Computed values

ωB97X-D3(BJ) run on product complex of the gas-phase silylation Co(Me-amd)2 + Si2H6 → Co(Me-amd)(SiH3) + SiH3N(C(CH3)(NCH3))(CH3), quartet; Me-amd: N,N'-dimethylacetamidinate finished: interatomic distance R(Co-N) for the bond cleaved during the reaction = 2.10 angstrom, Mayer bond order of the Co–N bond broken in the reaction = 0.36, interatomic distance for the Si–Si bond that undergoes cleavage = 3.64 angstrom, Mayer bond order of the Si-Si bond cleaved in the reaction = 0.03, Co-Si bond distance (bond that forms during the reaction) = 2.42 angstrom, Co-Si Mayer bond order (bond formed by the reaction) = 0.88